DFT results

[r2SCAN meta-GGA] ErFe6Ga6 in No. 71: Ga 4p PDOS per atom integrated over occupied states = 2.3, mean energy of the filled gallium 4p states measured from the Fermi level = -3.53 eV
[r2SCAN meta-GGA] YMgGa4 in Immm: Y 4d PDOS per atom integrated over occupied states = 2.3, mean energy of the filled yttrium 4d states measured from the Fermi level = -2.48 eV, Ga 4s PDOS per atom integrated over occupied states = 1.1, mean energy of the filled gallium 4s states measured from the Fermi level = -6.96 eV, Ga 4p PDOS per atom integrated over occupied states = 2.3, mean energy of the filled gallium 4p states measured from the Fermi level = -3.52 eV
[r2SCAN+rVV10] CsCuZn2Cl6 in No. 15: Cs 5p PDOS per atom integrated over occupied states = 6.0, Cs 5p-band center vs. VBM (occupied states) = -7.72 eV, Cu 3d PDOS per atom integrated over occupied states = 9.8, Cu 3d-band center vs. VBM (occupied states) = -0.55 eV, Zn 3d PDOS per atom integrated over occupied states = 10, Zn 3d-band center vs. VBM (occupied states) = -6.96 eV
[r2SCAN meta-GGA] SrIrF6·2H2O in No. 14: Ir 5d PDOS per atom integrated over occupied states = 6.4, Ir 5d-band center vs. VBM (occupied states) = -3.25 eV, O 2p PDOS per atom integrated over occupied states = 5.1, O 2p-band center vs. VBM (occupied states) = -4.70 eV, H 1s PDOS per atom integrated over occupied states = 0.3, H 1s-band center vs. VBM (occupied states) = -7.83 eV
[r2SCAN meta-GGA] PtGaF6 in P-1: F 2p PDOS per atom integrated over occupied states = 5.5, F 2p-band center vs. VBM (occupied states) = -4.38 eV
[r2SCAN meta-GGA] CaAgAlF6 in No. 163: Ag 4d PDOS per atom integrated over occupied states = 10, Ag 4d-band center vs. VBM (occupied states) = -0.56 eV, Al 3p PDOS per atom integrated over occupied states = 0.5, Al 3p-band center vs. VBM (occupied states) = -5.29 eV, F 2p PDOS per atom integrated over occupied states = 5.7, F 2p-band center vs. VBM (occupied states) = -4.03 eV
[r2SCAN meta-GGA] ordered Zr2Sn0.5Ge0.5 in No. 124: Zr 4d PDOS per atom integrated over occupied states = 3.1, mean energy of the filled zirconium 4d states measured from the Fermi level = -1.33 eV, Sn 5s PDOS per atom integrated over occupied states = 1.3, mean energy of the filled tin 5s states measured from the Fermi level = -8.01 eV, Sn 5p PDOS per atom integrated over occupied states = 3.0, mean energy of the filled tin 5p states measured from the Fermi level = -2.90 eV
[r2SCAN meta-GGA] Pd7Cu4Zn in No. 164: Pd 4d PDOS per atom integrated over occupied states = 9.5, mean energy of the filled palladium 4d states measured from the Fermi level = -2.52 eV, Cu 3d PDOS per atom integrated over occupied states = 9.8, mean energy of the filled copper 3d states measured from the Fermi level = -2.11 eV, Zn 3d PDOS per atom integrated over occupied states = 10, mean energy of the filled zinc 3d states measured from the Fermi level = -7.04 eV
[r2SCAN meta-GGA] Ti6MoCo5 in No. 71: Ti 3d PDOS per atom integrated over occupied states = 2.9, mean energy of the filled titanium 3d states measured from the Fermi level = -2.19 eV, Mo 4d PDOS per atom integrated over occupied states = 5.7, mean energy of the filled molybdenum 4d states measured from the Fermi level = -1.99 eV, Co 3d PDOS per atom integrated over occupied states = 7.8, mean energy of the filled cobalt 3d states measured from the Fermi level = -2.48 eV
[r2SCAN meta-GGA] HfTaMn in Imma: Hf 5d PDOS per atom integrated over occupied states = 3.0, mean energy of the filled hafnium 5d states measured from the Fermi level = -1.62 eV, Ta 5d PDOS per atom integrated over occupied states = 4.1, mean energy of the filled tantalum 5d states measured from the Fermi level = -1.97 eV, Mn 3d PDOS per atom integrated over occupied states = 5.8, mean energy of the filled manganese 3d states measured from the Fermi level = -1.76 eV
[r2SCAN meta-GGA] LaWO4F in No. 12: O 2p PDOS per atom integrated over occupied states = 4.7, O 2p-band center vs. VBM (occupied states) = -1.73 eV, F 2p PDOS per atom integrated over occupied states = 5.5, F 2p-band center vs. VBM (occupied states) = -1.76 eV
[r2SCAN meta-GGA] Ti2RhIr in No. 65: Ti 3d PDOS per atom integrated over occupied states = 2.8, mean energy of the filled titanium 3d states measured from the Fermi level = -2.74 eV, Rh 4d PDOS per atom integrated over occupied states = 8.3, mean energy of the filled rhodium 4d states measured from the Fermi level = -3.38 eV, Ir 5d PDOS per atom integrated over occupied states = 8.0, mean energy of the filled iridium 5d states measured from the Fermi level = -3.75 eV